alpha-quartz SiO2, H_i–S_O, charge +1
functional: DFT (r2SCAN)
Bader charge of Si (one atom 2.3 Å from the defect's centre): 3.14 e
Bader charge of Si (one atom 2.4 Å from the defect's centre): 3.13 e
Bader charge of O (one atom 2.5 Å from the defect's centre): -1.61 e
Bader charge of O (mean over 3 atoms 2.7 Å from the defect's centre): -1.61 e
Bader charge of O (one atom 2.9 Å from the defect's centre): -1.60 e
Bader charge of Si (one atom 3.2 Å from the defect's centre): 3.23 e

bare Si(100) in the p(2×2) buckled-dimer reconstruction, surface Si atom (bonded to 3 Si, and to F of the adsorbate; 0.6 Å below the adsorbate-free surface's top heavy atom) beside intact adsorbed CH3F, coverage 0.85 per nm²
functional: r2SCAN on r2SCAN+rVV10 geometries
Bader charge of Si (ground state): 0.00 e
Bader charge of Si (with the core hole, counting its charge): -0.75 e

beta-Si3N4, Pb_Si center, charge -2
functional: DFT (r2SCAN)
Bader charge of Si (one atom 3.7 Å from the defect's centre): 3.07 e
Bader charge of Si (one atom 3.9 Å from the defect's centre): 3.07 e

4H-SiC (P63mc), C on Si's site next to interstitial H, 4H polytype, charge -1, on the Si site with 4 C at 1.88 to 1.89 Å
functional: DFT (r2SCAN)
Bader charge of Si (mean over 3 atoms 3.2 Å from the defect's centre): 2.74 e
Bader charge of C (mean over 2 atoms 4.7 Å from the defect's centre): -2.74 e